Calculated properties

At the r2SCAN shifted to the HSE06 gap + spin-orbit coupling level, BiN2F3 (P21/m, No. 11) shows a n(589 nm) at 21° from c of 1.56, a refractive index along the b axis at 589 nm of 1.61 and a principal refractive index at 589 nm (17° from a) of 1.72.
According to r2SCAN+rVV10 shifted to the HSE06 gap, C20H26CuN4O8 (P-1, No. 2) has a n(589 nm) at 47° from c of 1.52, an index of refraction at 589 nm along a principal axis tilted 35° from b of 1.75 and a principal refractive index at 589 nm (42° from a) of 2.06.
At the r2SCAN+U+rVV10 shifted to the HSE06 gap level, Ca5MnCl12 (C2/m) shows a refractive index n for 589 nm light polarised normal to (001) of 1.68, a refractive index along the a axis at 589 nm of 1.73 and a refractive index along the b axis at 589 nm of 1.73.
At the r2SCAN+rVV10 shifted to the HSE06 gap level, C14H11FN2O3 (Cc, No. 9) shows a principal refractive index at 589 nm (22° from a) of 1.58, a refractive index along the b axis at 589 nm of 2.03 and a n(589 nm) at 22° from c of 3.11.
At the r2SCAN+rVV10 shifted to the HSE06 gap level, tetragonal CsPb2Cl5 (I4/mcm, No. 140) shows an ordinary refractive index at 589 nm of 2.09 and a refractive index along the c axis at 589 nm of 2.01.
At the r2SCAN shifted to the HSE06 gap level, Li2MgZrO4 (I-4m2, No. 119) shows an ordinary refractive index at 589 nm of 1.87 and a refractive index along the c axis at 589 nm of 1.95.
At the r2SCAN shifted to the HSE06 gap level, Ruddlesden–Popper SrPr2Al2O7 shows an ordinary refractive index at 589 nm of 1.97 and a refractive index along the c axis at 589 nm of 2.00.
At the r2SCAN shifted to the HSE06 gap level, AgRhS2 (R3m, No. 160) shows an ordinary refractive index at 589 nm of 4.73 and a refractive index along the c axis at 589 nm of 4.79.
According to r2SCAN shifted to the HSE06 gap, LaMnN2 (P1, No. 1) has an index of refraction at 589 nm along a principal axis tilted 47° from b of 3.51, a n(589 nm) at 43° from c of 3.53 and an index of refraction at 589 nm along another principal axis inclined at 47° to b of 3.75.
At the r2SCAN+rVV10 shifted to the HSE06 gap level, TlLuS2 (P63/mmc) shows an ordinary refractive index at 589 nm of 2.78 and a refractive index along the c axis at 589 nm of 2.88.
At the r2SCAN+rVV10 shifted to the HSE06 gap level, Cs3Na2I5 (Immm, No. 71) shows a refractive index along the a axis at 589 nm of 1.84, a refractive index along the b axis at 589 nm of 1.85 and a refractive index along the c axis at 589 nm of 1.85.
At the r2SCAN+U shifted to the HSE06 gap level, InCrSbO6 (P42nm, No. 102) shows an ordinary refractive index at 589 nm of 2.57 and a refractive index along the c axis at 589 nm of 2.51.